Relaxed structures from a DFT study of B on Si's site next to C on N's site in Si2N2O (Cmc21)

They can include metastable forms and reference structures, such as a clean host or a free molecule. Learned potentials proposed many of the starting structures, and made any amorphous part.

A periodic cell (BCN63O32Si63), relaxed in HSE06:
160
Lattice="-4.4433 -8.2584 -9.7141 4.4433 8.2584 -9.7141 13.33 2.7528 0" pbc="T T T"
N 1.968 -0.685 -17.762
N 6.387 2.078 -17.756
N 11.381 2.072 -17.771
O 13.338 3.885 -17.263
O 8.882 1.151 -17.227
Si 1.576 0.82 -17.006
Si 7.308 0.839 -16.992
Si 10.461 0.839 -16.996
Si 11.764 3.576 -17.014
N 11.381 3.433 -15.357
N 2.49 -2.071 -15.323
N 1.937 0.668 -15.333
N 6.907 0.679 -15.326
N 10.838 0.696 -15.328
N 2.477 3.424 -15.325
N 6.381 3.426 -15.323
O -0.014 -1.15 -14.817
O 8.889 -1.123 -14.8
O 8.889 4.349 -14.786
O 4.406 1.613 -14.732
Si 1.551 -0.833 -14.565
Si 7.314 -0.82 -14.564
Si 10.466 -0.806 -14.573
Si 5.991 1.922 -14.556
Si 11.748 1.954 -14.557
Si 7.316 4.662 -14.561
Si 2.818 1.915 -14.545
Si 10.478 4.648 -14.545
N 2.491 -3.427 -12.898
N 6.398 -3.431 -12.9
N 1.886 -0.676 -12.88
N 6.935 -0.677 -12.894
N 10.862 -0.644 -12.907
N 2.335 2.065 -12.894
N 6.401 2.07 -12.894
N 11.358 2.158 -12.906
N 10.906 4.733 -12.894
N 6.9 4.82 -12.896
N 15.273 7.583 -12.902
O 0.003 -4.362 -12.371
O 4.432 -1.596 -12.413
O 8.892 1.142 -12.354
O 4.402 3.812 -12.389
O 8.927 6.56 -12.392
Si 10.487 0.882 -12.172
B 11.668 3.532 -12.242
Si 10.517 6.245 -12.169
Si -1.575 -4.66 -12.147
Si 1.577 -4.678 -12.142
Si 2.857 -1.908 -12.149
Si 6.003 -1.92 -12.149
Si 1.411 0.814 -12.099
Si 7.319 0.828 -12.135
Si 2.815 3.554 -12.143
Si 5.989 3.568 -12.143
O 13.133 3.832 -12.136
Si 7.344 6.316 -12.148
C 11.377 3.402 -10.644
N -1.963 -4.815 -10.476
N 1.955 -4.817 -10.47
N 6.953 -4.823 -10.476
N 2.539 -2.069 -10.465
N 6.376 -2.07 -10.476
N 1.925 0.677 -10.451
N 6.922 0.681 -10.466
N 10.84 0.688 -10.481
N 2.47 3.429 -10.465
N 6.378 3.433 -10.468
N 6.967 6.183 -10.47
N 10.852 6.204 -10.469
N 15.29 8.94 -10.477
N 11.375 8.951 -10.471
O -0.002 -6.629 -9.959
O 8.869 -1.137 -9.958
O 8.901 4.321 -9.958
O 4.46 7.107 -9.959
O 4.455 -3.924 -9.943
O 0.063 -1.217 -9.901
O 4.428 1.608 -9.949
O 13.329 7.135 -9.947
Si -1.575 -6.324 -9.717
Si 1.572 -6.321 -9.715
Si 2.887 -3.585 -9.711
Si 6.025 -3.584 -9.718
Si 1.629 -0.837 -9.691
Si 7.294 -0.827 -9.712
Si 10.437 -0.83 -9.718
Si 11.833 1.835 -9.702
Si 2.854 1.925 -9.712
Si 6.001 1.923 -9.71
Si 7.311 4.667 -9.717
Si 10.443 4.742 -9.703
Si 6.033 7.427 -9.72
Si 14.904 7.441 -9.709
Si 11.76 7.456 -9.71
Si 16.214 10.182 -9.722
N 6.412 -3.43 -8.053
N 11.39 2.058 -8.05
N -1.95 -6.186 -8.044
N 2.494 -3.434 -8.04
N 1.991 -0.677 -8.024
N 6.934 -0.683 -8.037
N 10.831 -0.681 -8.049
N 2.491 2.08 -8.036
N 6.389 2.07 -8.04
N 6.946 4.819 -8.043
N 10.86 4.834 -8.045
N 11.378 7.589 -8.039
N 15.281 7.587 -8.04
O -0.007 -4.355 -7.517
O 4.457 -1.628 -7.516
O 8.885 1.15 -7.517
O 4.446 3.902 -7.52
O 13.338 3.872 -7.544
O 8.897 6.63 -7.519
Si -1.579 -4.682 -7.281
Si 1.567 -4.674 -7.281
Si 2.888 -1.936 -7.27
Si 6.029 -1.94 -7.273
Si 1.587 0.827 -7.279
Si 7.309 0.824 -7.281
Si 10.456 0.823 -7.283
Si 2.87 3.589 -7.283
Si 6.018 3.578 -7.282
Si 11.764 3.568 -7.29
Si 7.319 6.329 -7.281
Si 10.474 6.342 -7.274
N 2.5 -2.082 -5.604
N 6.395 -2.09 -5.602
N 1.951 0.683 -5.606
N 6.926 0.673 -5.611
N 10.849 0.676 -5.617
N 2.487 3.442 -5.614
N 6.401 3.431 -5.612
N 11.381 3.428 -5.621
N 10.851 6.183 -5.609
O 0.011 -1.142 -5.076
O 8.885 -1.133 -5.112
O 4.439 1.62 -5.094
O 8.891 4.367 -5.097
Si 7.31 -0.839 -4.856
Si 10.455 -0.828 -4.858
Si 2.866 1.937 -4.855
Si 6.015 1.924 -4.856
Si 11.764 1.921 -4.856
Si 7.316 4.679 -4.854
Si 10.465 4.676 -4.857
Si 1.589 -0.83 -4.849
N 1.994 -0.677 -3.182
N 6.945 -0.704 -3.182
N 2.485 2.09 -3.186
N 6.393 2.068 -3.184
N 11.372 2.076 -3.19
O 8.88 1.141 -2.662
O 13.34 3.876 -2.681
Si 1.587 0.827 -2.431
Si 7.306 0.813 -2.432
Si 10.455 0.83 -2.43
Si 11.763 3.58 -2.433
N 1.959 0.682 -0.759

A periodic cell (BCN63O32Si63), relaxed in HSE06:
160
Lattice="-4.4433 -8.2584 -9.7141 4.4433 8.2584 -9.7141 13.33 2.7528 0" pbc="T T T"
N 1.976 -0.695 -17.756
N 6.376 2.081 -17.761
N 11.377 2.067 -17.786
O 13.336 3.868 -17.268
O 8.87 1.151 -17.23
Si 1.573 0.806 -17.002
Si 7.291 0.841 -16.997
Si 10.448 0.834 -17.015
Si 11.76 3.573 -17.036
N 11.351 3.443 -15.382
N 2.459 -2.052 -15.305
N 1.893 0.662 -15.316
N 6.871 0.678 -15.334
N 10.818 0.689 -15.348
N 2.461 3.41 -15.317
N 6.334 3.415 -15.315
O -0.068 -1.14 -14.757
O 8.878 -1.114 -14.799
O 8.848 4.336 -14.832
O 4.351 1.599 -14.651
Si 7.296 -0.823 -14.579
Si 10.458 -0.812 -14.581
Si 11.687 1.962 -14.586
Si 7.276 4.65 -14.56
Si 10.425 4.659 -14.603
Si 1.504 -0.826 -14.526
Si 2.754 1.903 -14.506
Si 5.947 1.91 -14.544
N 11.21 2.174 -12.954
N 2.475 -3.407 -12.892
N 6.38 -3.433 -12.915
N 6.903 -0.684 -12.912
N 10.865 -0.653 -12.917
N 2.198 2.06 -12.857
N 6.394 2.066 -12.893
N 10.795 4.725 -12.922
N 6.881 4.815 -12.894
N 15.286 7.587 -12.914
N 1.786 -0.658 -12.815
O 0.002 -4.366 -12.376
O 4.401 -1.577 -12.426
O 8.865 1.099 -12.356
O 8.903 6.586 -12.439
B 11.221 3.478 -12.286
O 4.384 3.75 -12.35
Si 5.974 -1.923 -12.163
Si 10.449 0.841 -12.16
Si 10.482 6.284 -12.181
Si -1.573 -4.669 -12.146
Si 1.577 -4.672 -12.142
Si 2.828 -1.89 -12.127
Si 7.29 0.812 -12.142
Si 2.782 3.54 -12.128
Si 5.989 3.557 -12.124
Si 7.331 6.313 -12.15
Si 1.338 0.82 -11.94
O 13.048 3.915 -11.56
C 11.752 3.487 -10.789
N -1.963 -4.826 -10.478
N 1.949 -4.812 -10.47
N 6.968 -4.83 -10.487
N 6.371 -2.075 -10.49
N 6.918 0.67 -10.471
N 10.868 0.688 -10.499
N 6.46 3.437 -10.469
N 7.024 6.173 -10.46
N 10.851 6.248 -10.508
N 15.307 8.933 -10.488
N 11.379 8.971 -10.487
N 2.579 -2.082 -10.44
N 2.017 0.637 -10.379
N 2.453 3.412 -10.449
O -0.006 -6.636 -9.959
O 8.883 -1.127 -9.972
O 4.468 1.666 -9.95
O 9.04 4.299 -9.997
O 4.481 7.085 -9.958
O 13.33 7.16 -9.951
O 4.466 -3.96 -9.935
O 0.116 -1.294 -9.881
Si 11.891 1.883 -9.794
Si 10.631 4.717 -9.791
Si -1.58 -6.332 -9.715
Si 1.566 -6.317 -9.721
Si 2.902 -3.602 -9.7
Si 6.032 -3.593 -9.732
Si 7.304 -0.835 -9.726
Si 10.459 -0.819 -9.728
Si 2.895 1.928 -9.678
Si 6.044 1.939 -9.71
Si 7.446 4.653 -9.722
Si 6.058 7.405 -9.717
Si 14.904 7.44 -9.709
Si 11.759 7.477 -9.73
Si 16.234 10.173 -9.734
Si 1.663 -0.872 -9.644
N 6.425 -3.425 -8.07
N 10.84 -0.682 -8.057
N 11.398 2.09 -8.128
N 10.929 4.854 -8.096
N 11.372 7.602 -8.06
N -1.954 -6.197 -8.038
N 2.501 -3.447 -8.026
N 2.008 -0.691 -7.984
N 6.949 -0.681 -8.047
N 2.538 2.077 -8.006
N 6.414 2.077 -8.041
N 7.017 4.81 -8.047
N 15.287 7.581 -8.041
O -0.019 -4.36 -7.516
O 4.464 -1.64 -7.512
O 8.905 1.156 -7.537
O 4.473 3.929 -7.523
O 13.372 3.869 -7.53
O 8.908 6.636 -7.497
Si -1.589 -4.69 -7.276
Si 1.553 -4.679 -7.28
Si 6.04 -1.933 -7.293
Si 1.615 0.824 -7.264
Si 7.333 0.829 -7.293
Si 10.486 0.845 -7.329
Si 2.898 3.599 -7.275
Si 6.049 3.592 -7.295
Si 11.789 3.576 -7.325
Si 7.333 6.329 -7.266
Si 10.49 6.333 -7.309
Si 2.898 -1.953 -7.248
N 10.864 0.68 -5.65
N 11.37 3.427 -5.655
N 2.492 -2.089 -5.589
N 6.393 -2.083 -5.615
N 1.967 0.682 -5.59
N 6.937 0.684 -5.625
N 2.498 3.447 -5.609
N 6.407 3.444 -5.617
N 10.863 6.174 -5.637
O 0.009 -1.129 -5.091
O 8.885 -1.123 -5.117
O 4.451 1.627 -5.093
O 8.88 4.391 -5.102
Si 7.311 -0.826 -4.874
Si 10.458 -0.815 -4.873
Si 6.026 1.937 -4.867
Si 11.761 1.93 -4.878
Si 10.462 4.676 -4.88
Si 1.584 -0.828 -4.844
Si 2.878 1.938 -4.849
Si 7.306 4.697 -4.846
N 1.965 -0.687 -3.171
N 6.937 -0.698 -3.205
N 2.491 2.08 -3.181
N 6.408 2.082 -3.196
N 11.372 2.081 -3.209
O 8.889 1.132 -2.674
O 13.337 3.892 -2.689
Si 1.579 0.825 -2.426
Si 7.313 0.822 -2.445
Si 10.466 0.831 -2.44
Si 11.761 3.585 -2.449
N 1.957 0.669 -0.755

A periodic cell (BCN63O32Si63, charge -1, net moment 1 μB), relaxed in HSE06:
160
Lattice="-4.4433 -8.2584 -9.7141 4.4433 8.2584 -9.7141 13.33 2.7528 0" pbc="T T T"
N 1.959 -0.684 -17.763
N 6.395 2.082 -17.755
N 11.378 2.075 -17.768
O 13.338 3.888 -17.256
O 8.886 1.15 -17.224
Si 1.578 0.821 -17.003
Si 7.311 0.835 -16.994
Si 10.465 0.841 -16.987
Si 11.763 3.577 -17.001
N 2.487 -2.074 -15.325
N 1.952 0.669 -15.334
N 6.919 0.684 -15.325
N 10.848 0.702 -15.322
N 2.48 3.425 -15.326
N 6.397 3.432 -15.324
N 11.383 3.434 -15.349
O -0.007 -1.148 -14.82
O 8.891 -1.121 -14.802
O 4.425 1.622 -14.765
O 8.901 4.361 -14.783
Si 1.557 -0.831 -14.564
Si 7.316 -0.82 -14.568
Si 10.468 -0.797 -14.565
Si 2.839 1.918 -14.551
Si 6.005 1.929 -14.56
Si 7.33 4.671 -14.561
Si 11.758 1.963 -14.53
Si 10.494 4.653 -14.519
N 2.495 -3.43 -12.897
N 6.406 -3.431 -12.904
N 1.928 -0.681 -12.893
N 6.938 -0.676 -12.896
N 10.856 -0.64 -12.9
N 2.402 2.062 -12.894
N 6.397 2.073 -12.893
N 11.368 2.162 -12.887
N 6.909 4.824 -12.898
N 10.917 4.75 -12.878
N 15.275 7.58 -12.902
O 0.002 -4.364 -12.373
O 4.446 -1.61 -12.407
O 8.89 1.143 -12.356
O 4.413 3.848 -12.384
O 13.201 3.827 -12.415
O 8.92 6.579 -12.401
B 11.752 3.558 -12.202
Si 10.511 6.247 -12.153
Si -1.58 -4.653 -12.144
Si 1.576 -4.675 -12.142
Si 2.869 -1.91 -12.149
Si 6.017 -1.923 -12.149
Si 1.422 0.819 -12.146
Si 7.322 0.831 -12.134
Si 10.492 0.901 -12.149
Si 2.831 3.557 -12.145
Si 5.996 3.575 -12.14
Si 7.344 6.321 -12.146
C 11.435 3.433 -10.612
N -1.962 -4.825 -10.475
N 1.954 -4.812 -10.469
N 6.944 -4.824 -10.478
N 2.539 -2.06 -10.468
N 6.385 -2.072 -10.475
N 1.885 0.681 -10.469
N 6.916 0.679 -10.466
N 10.842 0.671 -10.473
N 2.467 3.432 -10.469
N 6.37 3.434 -10.464
N 6.945 6.184 -10.475
N 10.811 6.223 -10.457
N 15.285 8.94 -10.477
N 11.384 8.958 -10.467
O 0.003 -6.632 -9.953
O 4.414 1.601 -9.95
O 4.45 7.116 -9.958
O 4.453 -3.915 -9.94
O 0.044 -1.276 -9.88
O 8.874 -1.144 -9.949
O 8.879 4.357 -9.941
O 13.32 7.137 -9.943
Si -1.573 -6.326 -9.717
Si 1.577 -6.319 -9.714
Si 2.882 -3.574 -9.713
Si 6.024 -3.581 -9.715
Si 1.588 -0.84 -9.704
Si 7.302 -0.827 -9.71
Si 10.45 -0.823 -9.721
Si 2.832 1.916 -9.724
Si 5.99 1.922 -9.711
Si 11.808 1.894 -9.733
Si 7.311 4.673 -9.714
Si 10.467 4.69 -9.738
Si 6.026 7.429 -9.72
Si 11.741 7.445 -9.713
Si 14.894 7.44 -9.711
Si 16.205 10.184 -9.719
N 6.412 -3.431 -8.05
N -1.947 -6.189 -8.044
N 2.491 -3.428 -8.042
N 1.986 -0.67 -8.036
N 6.931 -0.683 -8.037
N 10.828 -0.689 -8.044
N 2.478 2.081 -8.044
N 6.383 2.068 -8.04
N 11.392 2.055 -8.045
N 6.928 4.824 -8.041
N 10.841 4.831 -8.046
N 11.373 7.59 -8.037
N 15.28 7.59 -8.041
O -0.004 -4.361 -7.51
O 4.455 -1.627 -7.516
O 8.884 1.142 -7.511
O 4.439 3.893 -7.517
O 13.33 3.88 -7.524
O 8.888 6.644 -7.51
Si -1.58 -4.681 -7.282
Si 1.573 -4.672 -7.28
Si 2.882 -1.926 -7.277
Si 6.028 -1.94 -7.268
Si 1.575 0.828 -7.284
Si 7.309 0.823 -7.28
Si 10.464 0.826 -7.292
Si 2.861 3.586 -7.286
Si 6.013 3.578 -7.283
Si 11.75 3.57 -7.305
Si 7.313 6.329 -7.282
Si 10.466 6.331 -7.287
N 2.5 -2.077 -5.608
N 6.4 -2.088 -5.601
N 1.954 0.685 -5.61
N 6.924 0.673 -5.609
N 10.848 0.675 -5.618
N 2.482 3.444 -5.615
N 6.401 3.43 -5.613
N 11.379 3.429 -5.623
N 10.848 6.188 -5.613
O 0.011 -1.139 -5.075
O 8.884 -1.128 -5.107
O 4.438 1.625 -5.091
O 8.891 4.368 -5.092
Si 1.589 -0.827 -4.851
Si 10.456 -0.828 -4.86
Si 2.863 1.941 -4.857
Si 6.015 1.924 -4.854
Si 11.762 1.924 -4.863
Si 7.315 4.681 -4.854
Si 10.468 4.678 -4.863
Si 7.308 -0.839 -4.848
N 1.99 -0.674 -3.185
N 6.939 -0.695 -3.178
N 2.483 2.093 -3.187
N 6.394 2.072 -3.183
N 11.374 2.074 -3.192
O 8.882 1.144 -2.666
O 13.339 3.876 -2.673
Si 1.588 0.829 -2.431
Si 7.306 0.814 -2.429
Si 10.455 0.828 -2.433
Si 11.762 3.577 -2.435
N 1.96 0.68 -0.759

A periodic cell (BCN63O32Si63, charge -2), relaxed in HSE06:
160
Lattice="-4.4433 -8.2584 -9.7141 4.4433 8.2584 -9.7141 13.33 2.7528 0" pbc="T T T"
N 1.965 -0.685 -17.762
N 6.403 2.078 -17.755
N 11.378 2.074 -17.775
O 13.341 3.891 -17.282
O 8.896 1.143 -17.227
Si 1.576 0.822 -17.005
Si 7.323 0.83 -16.995
Si 10.48 0.834 -16.979
Si 11.766 3.575 -17
N 11.398 3.436 -15.36
N 2.517 -2.064 -15.321
N 1.965 0.681 -15.34
N 6.92 0.68 -15.329
N 10.869 0.681 -15.332
N 2.488 3.431 -15.326
N 6.413 3.43 -15.322
O 0.02 -1.139 -14.98
O 8.88 -1.128 -14.813
O 4.436 1.631 -14.781
O 8.917 4.36 -14.768
Si 1.545 -0.824 -14.588
Si 7.308 -0.826 -14.572
Si 10.461 -0.796 -14.556
Si 2.851 1.923 -14.554
Si 6.016 1.928 -14.56
Si 7.35 4.666 -14.556
Si 11.792 1.954 -14.502
Si 10.521 4.619 -14.481
N 2.47 -3.423 -12.901
N 6.391 -3.432 -12.908
N 1.882 -0.665 -12.903
N 6.892 -0.683 -12.91
N 10.807 -0.687 -12.888
N 2.436 2.064 -12.895
N 6.391 2.068 -12.889
N 6.925 4.822 -12.893
N 15.288 7.586 -12.911
C 11.483 2.172 -12.808
N 10.915 4.774 -12.836
O -0.014 -4.382 -12.372
O 4.408 -1.615 -12.392
O 8.864 1.072 -12.352
O 4.429 3.868 -12.371
O 8.916 6.619 -12.386
O 13.222 3.994 -12.282
Si 2.821 -1.897 -12.153
Si 5.984 -1.926 -12.151
Si -1.602 -4.659 -12.145
Si 1.559 -4.674 -12.144
Si 7.31 0.811 -12.133
Si 1.418 0.851 -12.132
Si 10.5 0.906 -12.149
Si 2.846 3.562 -12.148
Si 6.011 3.574 -12.136
B 11.78 3.574 -12.12
Si 7.347 6.322 -12.14
Si 10.508 6.267 -12.148
N -1.968 -4.824 -10.469
N 1.946 -4.817 -10.472
N 6.93 -4.825 -10.483
N 2.485 -2.065 -10.472
N 6.369 -2.074 -10.48
N 1.928 0.675 -10.47
N 6.905 0.663 -10.461
N 2.475 3.431 -10.474
N 6.396 3.43 -10.462
N 11.434 3.474 -10.539
N 6.947 6.18 -10.47
N 10.826 6.212 -10.458
N 15.296 8.938 -10.484
N 11.383 8.955 -10.468
N 10.783 0.681 -10.436
O 4.452 7.122 -9.963
O 0.001 -6.637 -9.947
O 4.436 -3.902 -9.947
O -0.006 -1.186 -9.913
O 8.864 -1.181 -9.921
O 4.429 1.622 -9.946
O 8.905 4.366 -9.941
O 13.329 7.147 -9.948
Si 11.742 1.968 -9.804
Si 10.512 4.656 -9.768
Si -1.576 -6.322 -9.717
Si 1.576 -6.324 -9.713
Si 2.863 -3.569 -9.719
Si 6.012 -3.581 -9.715
Si 1.549 -0.826 -9.711
Si 7.296 -0.84 -9.703
Si 10.44 -0.815 -9.714
Si 2.845 1.917 -9.723
Si 6.006 1.921 -9.709
Si 7.34 4.671 -9.712
Si 6.029 7.426 -9.717
Si 11.748 7.438 -9.718
Si 14.904 7.438 -9.715
Si 16.205 10.186 -9.72
N 6.407 -3.434 -8.055
N 11.37 2.086 -8.083
N 10.851 4.829 -8.063
N -1.943 -6.189 -8.043
N 2.488 -3.431 -8.044
N 1.965 -0.681 -8.038
N 6.92 -0.691 -8.029
N 10.831 -0.691 -8.036
N 2.488 2.075 -8.042
N 6.392 2.067 -8.037
N 6.939 4.822 -8.04
N 11.382 7.588 -8.042
N 15.289 7.584 -8.049
O 0.003 -4.369 -7.505
O 4.451 -1.631 -7.505
O 8.883 1.132 -7.513
O 4.443 3.889 -7.514
O 13.338 3.889 -7.506
O 8.894 6.646 -7.529
Si -1.577 -4.681 -7.283
Si 1.58 -4.677 -7.277
Si 6.025 -1.953 -7.251
Si 2.875 -1.929 -7.279
Si 1.58 0.824 -7.283
Si 7.31 0.815 -7.279
Si 10.473 0.839 -7.316
Si 2.862 3.584 -7.28
Si 6.018 3.578 -7.284
Si 11.754 3.574 -7.317
Si 7.323 6.33 -7.282
Si 10.471 6.323 -7.306
N 2.501 -2.085 -5.607
N 6.405 -2.101 -5.585
N 1.966 0.673 -5.611
N 6.924 0.672 -5.608
N 10.855 0.684 -5.635
N 2.473 3.433 -5.613
N 6.402 3.433 -5.613
N 11.381 3.433 -5.631
N 10.839 6.182 -5.626
O 0.012 -1.137 -5.082
O 8.889 -1.117 -5.103
O 4.441 1.626 -5.089
O 8.887 4.353 -5.084
Si 1.591 -0.834 -4.851
Si 10.462 -0.819 -4.87
Si 2.864 1.936 -4.853
Si 6.018 1.925 -4.855
Si 11.762 1.93 -4.872
Si 7.313 4.686 -4.853
Si 10.464 4.677 -4.871
Si 7.307 -0.844 -4.845
N 1.974 -0.686 -3.181
N 6.939 -0.679 -3.178
N 2.489 2.071 -3.182
N 6.4 2.079 -3.185
N 11.374 2.077 -3.2
O 8.888 1.15 -2.661
O 13.333 3.879 -2.667
Si 1.583 0.822 -2.429
Si 7.311 0.823 -2.429
Si 10.463 0.828 -2.437
Si 11.754 3.582 -2.437
N 1.961 0.677 -0.758

A periodic cell (BCN63O32Si63), relaxed in DD-r2SCAN (31.1% exact exchange):
160
Lattice="-4.4162 -8.2106 -9.6588 4.4162 8.2106 -9.6588 13.2486 2.7369 0" pbc="T T T"
N 1.955 -0.693 -17.651
N 6.328 2.067 -17.656
N 11.308 2.053 -17.68
O 13.251 3.849 -17.172
O 8.811 1.148 -17.133
Si 1.559 0.803 -16.903
Si 7.243 0.838 -16.898
Si 10.379 0.83 -16.916
Si 11.686 3.554 -16.936
N 10.742 0.688 -15.256
N 11.285 3.425 -15.289
N 2.446 -2.038 -15.214
N 1.872 0.66 -15.225
N 6.829 0.677 -15.242
N 2.447 3.393 -15.226
N 6.287 3.398 -15.223
O -0.07 -1.138 -14.678
O 8.819 -1.109 -14.716
O 8.791 4.308 -14.747
O 4.32 1.588 -14.566
Si 7.248 -0.818 -14.492
Si 10.389 -0.807 -14.496
Si 5.905 1.899 -14.459
Si 11.614 1.949 -14.501
Si 7.229 4.622 -14.474
Si 10.358 4.632 -14.516
Si 1.49 -0.822 -14.442
Si 2.733 1.892 -14.421
N 11.145 2.158 -12.876
N 2.461 -3.389 -12.814
N 6.331 -3.414 -12.837
N 6.861 -0.682 -12.833
N 10.789 -0.652 -12.839
N 2.182 2.048 -12.781
N 6.347 2.053 -12.815
N 10.722 4.7 -12.844
N 6.839 4.786 -12.817
N 15.184 7.543 -12.836
N 1.766 -0.656 -12.739
O 4.369 -1.564 -12.356
O 8.845 6.551 -12.369
O -0.002 -4.338 -12.306
O 8.807 1.095 -12.287
O 4.352 3.729 -12.28
B 11.149 3.457 -12.209
Si -1.566 -4.641 -12.074
Si 1.562 -4.643 -12.07
Si 2.807 -1.877 -12.055
Si 5.932 -1.911 -12.091
Si 7.243 0.808 -12.07
Si 10.38 0.836 -12.088
Si 2.76 3.52 -12.056
Si 5.947 3.538 -12.052
Si 7.283 6.278 -12.078
Si 10.414 6.251 -12.109
Si 1.322 0.817 -11.87
O 12.965 3.89 -11.493
C 11.672 3.468 -10.716
N -1.95 -4.796 -10.414
N 1.928 -4.781 -10.406
N 6.927 -4.799 -10.423
N 2.565 -2.067 -10.377
N 6.322 -2.06 -10.426
N 6.877 0.669 -10.407
N 10.793 0.686 -10.435
N 2.438 3.394 -10.386
N 6.412 3.42 -10.405
N 6.983 6.14 -10.397
N 10.774 6.215 -10.443
N 11.311 8.922 -10.423
N 15.204 8.884 -10.423
N 1.997 0.635 -10.317
O -0.01 -6.6 -9.904
O 4.434 -3.94 -9.879
O 8.824 -1.122 -9.917
O 4.437 1.656 -9.895
O 8.98 4.272 -9.94
O 4.449 7.042 -9.902
O 13.243 7.116 -9.896
O 0.112 -1.286 -9.826
Si -1.574 -6.296 -9.657
Si 1.551 -6.281 -9.663
Si 5.99 -3.573 -9.674
Si 7.256 -0.83 -9.668
Si 10.39 -0.815 -9.67
Si 6.002 1.928 -9.652
Si 11.815 1.869 -9.733
Si 7.397 4.626 -9.664
Si 10.558 4.693 -9.73
Si 6.017 7.361 -9.659
Si 11.684 7.434 -9.672
Si 14.808 7.396 -9.651
Si 16.131 10.114 -9.676
Si 2.881 -3.582 -9.642
Si 1.649 -0.867 -9.587
Si 2.875 1.917 -9.621
N 11.33 2.075 -8.075
N -1.941 -6.163 -7.988
N 2.487 -3.428 -7.976
N 6.376 -3.407 -8.02
N 6.908 -0.679 -7.997
N 10.764 -0.68 -8.006
N 2.524 2.063 -7.957
N 6.365 2.064 -7.99
N 6.975 4.781 -7.996
N 10.852 4.825 -8.045
N 15.184 7.536 -7.991
N 11.304 7.557 -8.01
N 1.987 -0.689 -7.935
O -0.023 -4.331 -7.474
O 4.433 -1.627 -7.47
O 8.846 1.152 -7.494
O 13.286 3.85 -7.489
O 4.441 3.91 -7.481
O 8.85 6.601 -7.455
Si 10.416 0.84 -7.283
Si 6.007 3.572 -7.25
Si 11.714 3.557 -7.28
Si 10.421 6.298 -7.264
Si -1.583 -4.662 -7.232
Si 1.538 -4.651 -7.236
Si 2.878 -1.94 -7.204
Si 5.998 -1.921 -7.249
Si 1.601 0.82 -7.22
Si 7.284 0.826 -7.248
Si 2.877 3.579 -7.232
Si 7.285 6.294 -7.222
N 2.479 -2.074 -5.553
N 6.345 -2.068 -5.579
N 1.946 0.681 -5.554
N 6.895 0.682 -5.589
N 10.789 0.678 -5.613
N 2.484 3.429 -5.573
N 6.359 3.427 -5.581
N 11.303 3.41 -5.618
N 10.787 6.14 -5.601
O 0.006 -1.124 -5.063
O 8.827 -1.117 -5.088
O 4.419 1.616 -5.065
O 8.822 4.363 -5.074
Si 1.57 -0.824 -4.814
Si 7.263 -0.822 -4.843
Si 10.39 -0.811 -4.843
Si 2.857 1.927 -4.819
Si 5.984 1.926 -4.836
Si 11.687 1.918 -4.848
Si 10.393 4.649 -4.85
Si 7.258 4.669 -4.815
N 6.896 -0.694 -3.182
N 2.478 2.067 -3.159
N 6.359 2.069 -3.173
N 11.304 2.068 -3.186
N 1.944 -0.684 -3.149
O 8.831 1.129 -2.66
O 13.252 3.873 -2.675
Si 1.565 0.821 -2.41
Si 7.265 0.819 -2.428
Si 10.398 0.828 -2.423
Si 11.686 3.566 -2.432
N 1.936 0.668 -0.747
